{"compound": "Ag5AuSn2 intermetallic", "space_group": "#25", "method": "PBE", "density of states within about 0.2 eV of the Fermi energy [states/eV per atom]": 0.297}
{"compound": "BrO2Sb", "space_group": "#123", "method": "PBEsol", "remark": "doubtful", "density of states within about 0.2 eV of the Fermi energy [states/eV per atom]": 0.397}
{"compound": "Fe2CoNi intermetallic", "space_group": "#10", "system": "uniaxially strained by +2% along [010], zero transverse strain", "method": "PBEsol", "density of states within about 0.2 eV of the Fermi energy [states/eV per atom]": 0.988, "⟨vF⟩ [10⁵ m/s]": 2.661, "DOS spin polarization near EF [%]": -62.77, "largest local spin magnetic moment μ_spin [μ_B]": 2.544, "total energy per atom referenced to zero strain [meV per atom]": 4.679, "uniaxial normal stress (compression negative) [GPa]": 7.043}
{"compound": "Se2TaTe2Zr", "space_group": "#187", "system": "lattice fixed to that of WTaSe2Te2", "method": "PBE", "density of states within about 0.2 eV of the Fermi energy [states/eV per atom]": 0.836}
{"compound": "diamond-structure Pb", "lab value": "Pb (Fm-3m): shear modulus 5.59 GPa (293 K, typical value), Young's modulus 16 GPa", "method": "r2SCAN", "density of states within about 0.2 eV of the Fermi energy [states/eV per atom]": 0.250, "⟨vF⟩ [10⁵ m/s]": 8.793, "polycrystalline shear modulus in the Voigt-Reuss-Hill approximation [GPa]": 9.66, "E_Hill [GPa]": 26.19, "second-order elastic constant C11 [GPa]": 37.67, "second-order elastic constant C12 [GPa]": 26.33}
{"compound": "Mn", "space_group": "#225", "system": "under 8 GPa", "method": "rSCAN", "remark": "doubtful", "density of states within about 0.2 eV of the Fermi energy [states/eV per atom]": 1.346, "⟨vF⟩ [10⁵ m/s]": 4.244}
{"compound": "titanium vanadium silicide (Ti3VSi4)", "space_group": "#47", "system": "+3% biaxial strain parallel to (010)", "method": "r2SCAN", "remark": "doubtful: the average over energy may be far from the value at the Fermi level itself, and can even change the other way", "density of states within about 0.2 eV of the Fermi energy [states/eV per atom]": 0.646}
{"compound": "CoGePd5Si2", "space_group": "#38", "system": "under uniaxial strain of -1% in the [100] direction", "method": "PBEsol", "density of states within about 0.2 eV of the Fermi energy [states/eV per atom]": 0.453, "total energy per atom referenced to zero strain [meV per atom]": 0.320, "uniaxial normal stress (compression negative) [GPa]": -0.626}
{"compound": "InCu2 intermetallic", "space_group": "#164", "method": "r2SCAN", "density of states within about 0.2 eV of the Fermi energy [states/eV per atom]": 0.296}
{"compound": "hafnium aluminum carbide (Hf5Al2C3)", "space_group": "#166", "method": "optB88-vdW", "density of states within about 0.2 eV of the Fermi energy [states/eV per atom]": 0.256}
{"compound": "HfCoGa5 intermetallic", "space_group": "#123", "system": "(001) biaxial strain, ε∥ = +1%, ε⊥ = 0", "method": "PW91", "density of states within about 0.2 eV of the Fermi energy [states/eV per atom]": 0.393}
{"compound": "manganese cobalt germanide (MnCo2Ge)", "space_group": "#225", "lab value": "ordered moment 3.6 μB (L21, for Mn)", "method": "PBEsol", "density of states within about 0.2 eV of the Fermi energy [states/eV per atom]": 0.318, "⟨vF⟩ [10⁵ m/s]": 5.074, "DOS spin polarization near EF [%]": 97.52, "largest local spin magnetic moment μ_spin [μ_B]": 2.908}